Simulation summary

## cubic SiC in F-43m, no. 216, Si-site O at the (111) ISF, 0 charge state, referenced to the corresponding site in the bulk
PBEsol on rescaled r2SCAN geometries (VASP) results
remark: not checked against measurements
site energy at 0.3 Å from the fault center toward the cation face (hexagonal stacking): -0.029 eV
relative defect energy ΔE at a hexagonal (h) site 2.2 Å from the fault mid-plane towards the anion-polar face: 0.012 eV